First-principles data

According to r2SCAN, Tl2SnCl6 (space group #225) has an energy of formation of -1.25 eV per atom.